DFT results

When BiSn2Pt3Hf2Lu in P-4m2 is calculated with r2SCAN, the net spin moment is 0.00 Bohr magnetons per atom.